formula & space group & theory & electronic permittivity by r2SCAN \\
\hline
NaNb$_3$O$_8$ (sodium triniobate) & Ibam, orthorhombic & r2SCAN meta-GGA & 5.69 \\
ZnAl$_2$S$_4$ (zinc aluminum sulfide) & I$\bar{4}$, tetragonal & r2SCAN meta-GGA & 4.74 \\
ordered Mg$_{0.25}$Cd$_{0.75}$S & Pmn2$_1$, orthorhombic & r2SCAN meta-GGA & 4.89 \\
2H-copper scandium oxide & P6$_3$/mmc, hexagonal & r2SCAN meta-GGA & 5.50 \\
ordered AgInSe$_{0.5}$S$_{1.5}$ & C2, monoclinic & r2SCAN meta-GGA & 7.00 \\
SrPb$_3$O$_4$ & P$\bar{6}$2c, hexagonal & r2SCAN meta-GGA & 5.48 \\
thortveitite-type scandium pyrosilicate & - & r2SCAN meta-GGA & 3.33 \\
Ba$_2$CaWO$_6$ (barium calcium tungsten oxide) & I4/m, tetragonal & r2SCAN meta-GGA & 4.17 \\